First-principles data

DFT-HSE06 predicts that Cl on O's site next to Zr on Al's site in α-Al2O3 [R-3c] (charge 0, spin 1, about C1 symmetry, nucleus: O with 3 Al at 1.78 to 1.92 Å and 1 Zr at 2.11 Å, 2.11 Å from the atom with the most spin) (remark: the ground state is unsure; the sign means little, as η is near 1) has a C_Q(¹⁷O) of 2.22 MHz and a quadrupole asymmetry parameter of 0.94.
DD-PBE0 on HSE06 geometries gives the S_{O}–Ti_{Hf} complex in monoclinic hafnium oxide (charge -2, spin 1, on the O site with 3 Hf at a mean 2.08 Å, about C1 symmetry, nucleus: O with 3 Hf at 2.10 to 2.15 Å and 1 Ti at 2.22 Å, 2.22 Å from the atom with the most spin) (remark: the sign means little, as η is near 1) a C_Q(¹⁷O) of 0.80 MHz.
r²SCAN on HSE06 geometries predicts that Cl on O's site next to interstitial F in monoclinic ZrO2 [P21/c] (charge +1, spin 1/2, on the O site with 3 Zr at a mean 2.09 Å, about C1 symmetry, nucleus: O with 4 Zr at 2.17 to 2.26 Å, 2.66 Å from the atom with the most spin) (remark: this charge is never the stable one) has a C_Q(¹⁷O) of -0.80 MHz and a spin density integrated over the atom's Voronoi cell of 0.026 electrons.
r²SCAN on HSE06 geometries predicts that As_{Ge} in rutile germanium dioxide [#136] (charge 0, spin 1/2, about D2h symmetry, nucleus: O with 3 Ge at 1.87 to 1.91 Å, 4.42 Å from the atom with the most spin, mean of 8 alike) (remark: this charge is never the stable one) has a C_Q(¹⁷O) of 7.85 MHz and a spin density integrated over the atom's Voronoi cell of 0.006 electrons.